{"formula": "AuNiTi2", "sg": "P4mm, no. 99", "case": "(110) surface plane, thickness t = 4.5 Å", "xc": "SevenNet-0 (machine-learned potential)", "surface energy per unit area [J/m²]": 1.2}
{"formula": "CuHfPd", "sg": "P4/mmm, no. 123", "case": "(110) surface plane, thickness t = 4.7 Å", "xc": "MACE-MPA-0 (machine-learned potential)", "surface energy per unit area [J/m²]": 1.4}
{"formula": "AlCuGa", "sg": "P4/nmm, no. 129", "case": "(101) surface plane, thickness t = 9.9 Å", "xc": "r2SCAN+D3(BJ)", "surface energy per unit area [J/m²]": 1.6}
{"formula": "SrIrCoB2", "sg": "I-4m2", "case": "(100) surface, 3.7 Å film", "xc": "r2SCAN+rVV10", "surface energy per unit area [J/m²]": 2.1}
{"formula": "AlNi3", "sg": "Pmmn, no. 59", "case": "(100) surface plane, thickness t = 8.1 Å", "xc": "DFT-LDA", "remark": "doubtful: it includes the strain energy of another functional's geometry", "surface energy per unit area [J/m²]": 2.3}
{"formula": "CuNiRhZn", "sg": "F-43m, no. 216", "case": "(110) surface plane, thickness t = 8.2 Å", "xc": "HSE06 hybrid DFT", "remark": "doubtful: it includes the strain energy of another functional's geometry", "surface energy per unit area [J/m²]": 0.9}
{"formula": "O6PtSrW", "sg": "P312, no. 149", "case": "(11-20) surface plane, thickness t = 10.5 Å", "xc": "SCAN+rVV10", "remark": "doubtful: it includes the strain energy of another functional's geometry", "surface energy per unit area [J/m²]": 1.3}
{"formula": "CHfTeZr", "sg": "P-3m1, no. 164", "case": "(11-20) surface plane, thickness t = 7.0 Å", "xc": "DFT (PBEsol)", "surface energy per unit area [J/m²]": 1.9}
{"formula": "NiP2Zr2", "sg": "P6_3/mmc, no. 194", "case": "(11-20) surface plane, thickness t = 5.6 Å", "xc": "r2SCAN+rVV10", "surface energy per unit area [J/m²]": 2.3}
{"formula": "Bi2Cl2MgMnS4", "sg": "C2/m, no. 12", "case": "(010) surface plane, thickness t = 5.7 Å", "xc": "DFT (PBEsol)", "remark": "not the ground state", "surface energy per unit area [J/m²]": 0.6}
{"formula": "ILaNiO6", "sg": "P312, no. 149", "case": "(11-20) surface plane, thickness t = 7.8 Å", "xc": "SOGGA", "remark": "doubtful: it includes the strain energy of another functional's geometry", "surface energy per unit area [J/m²]": 0.8}
{"formula": "Rh3V", "sg": "Pm-3m, no. 221", "case": "(311) surface plane, thickness t = 6.8 Å", "xc": "r2SCAN+D3(BJ)", "remark": "doubtful: it includes the strain energy of another functional's geometry", "surface energy per unit area [J/m²]": 3.3}